Calculated properties

formula, space group, functional, remark, result
AgSeS, P2/m, r2SCAN meta-GGA, -, D(EF) 0.46 per eV per atom
Au4Zn5, C2/m, r2SCAN meta-GGA, -, mean Bader basin volume V_Bader of Au 19.9 Å3; mean Bader basin volume V_Bader of Zn 12.0 Å3
SnCu4P10, R3m, HSE06 hybrid DFT, -, calculated bandgap energy 1.04 eV
NpCrNa2O6, P21/c, r2SCAN+U, -, μ_Cr 2.32 Bohr magnetons; μ_Np 0.32 Bohr magnetons
AuPdCa4, C2/c, r2SCAN meta-GGA, -, Im ε_inter at ħω = 3 eV 2.9; Im ε_inter at ħω = 5 eV 3.6
K3NaVCl6, R-3c, HSE06 hybrid DFT, -, calculated bandgap energy 4.45 eV
Pt3Pd2La, P6/mmm, r2SCAN meta-GGA, -, 5d orbital population per La atom (occupied states) 1.9; band center ε_5d − EF of occupied La states -3.19 eV; 4f orbital population per La atom (occupied states) 0.2; band center ε_4f − EF of occupied La states -2.28 eV; 4d orbital population per Pd atom (occupied states) 9.2; band center ε_4d − EF of occupied Pd states -2.98 eV
CaScGa2, P4/mmm, r2SCAN meta-GGA, -, 3d orbital population per Sc atom (occupied states) 1.9; band center ε_3d − EF of occupied Sc states -1.96 eV; 4s orbital population per Ga atom (occupied states) 1.4; band center ε_4s − EF of occupied Ga states -6.28 eV; 4p orbital population per Ga atom (occupied states) 2.6; band center ε_4p − EF of occupied Ga states -2.16 eV
Ge2SbSe3, P21/m, r2SCAN+rVV10, -, intensity reflection coefficient at 450 nm 42 %; intensity reflection coefficient at 550 nm 42 %; intensity reflection coefficient at 633 nm 39 %; intensity reflection coefficient at 650 nm 39 %
KCaUBr6, P-31c, r2SCAN+U, -, mean Bader charge on potassium atoms 0.87 e; mean Bader charge on calcium atoms 1.57 e; mean Bader charge on uranium atoms 2.03 e; mean Bader charge on bromine atoms -0.75 e
RhY2CaO6, P21/c, HSE06 hybrid DFT, -, calculated smallest valence-to-conduction band separation at the same k-point 1.68 eV
UYBa2O6, I4/m, r2SCAN+U, -, μ_U 0.90 Bohr magnetons
AgPd6Sb, P4/mmm, r2SCAN meta-GGA, -, dNN(Pd–Pd) 2.78 Å; minimum Pd–Ag interatomic distance 2.80 Å; minimum Pd–Sb interatomic distance 2.80 Å
PuSc2Cs3S6, C2/m, r2SCAN+rVV10, -, conduction-band effective mass 2.60 m_0
SnPtTb, Pnma, r2SCAN meta-GGA, "metallic, and in good metals electrons carry most of the heat", electronic thermal conductivity from the Wiedemann–Franz law at 300 K 19 W/m·K; bulk-to-shear modulus ratio 2.58; longitudinal sound velocity 3.89 km/s; transverse acoustic velocity 1.97 km/s; average elastic wave velocity vm 2.21 km/s; Debye temperature (ΘD) 235 K; minimum lattice thermal conductivity 0.56 W/m·K
Zn17Mg2, R-3m, r2SCAN meta-GGA, -, Im ε_inter at ħω = 3 eV 11; Im ε_inter at ħω = 5 eV 2.0